Simulation summary

We ran r2SCAN meta-GGA on Sc4CoZn3 in Im-3m, no. 229 and found that its formation enthalpy is -0.36 eV per atom.